{"formula": "wurtzite aluminum nitride", "case": "Mg–Li defect pair (Mg_{Al}–Li_{Al}), charge 0, spin 3/2, about Cs symmetry, nucleus: Al with 4 N at 1.86 to 1.89 Å, 1.86 Å from the atom with the most spin, mean of 2 alike", "xc": "r2SCAN on HSE06 geometries", "²⁷Al quadrupolar coupling constant [MHz]": 2.05, "net spin within the atom's Voronoi cell [electrons]": -0.002}
{"formula": "theta-alumina", "case": "Mg–F defect pair (Mg_{Al}–F_{O}), charge -1, spin 1/2, on the O site with 3 Al at a mean 1.83 Å and the Al site with 6 O at a mean 1.93 Å, about C1 symmetry, nucleus: Al with 6 O at 1.78 to 2.04 Å, 3.23 Å from the atom with the most spin", "xc": "DD-PBE0 on HSE06 geometries", "remark": "this charge is never the stable one", "²⁷Al quadrupolar coupling constant [MHz]": -8.65, "net spin within the atom's Voronoi cell [electrons]": 0.013}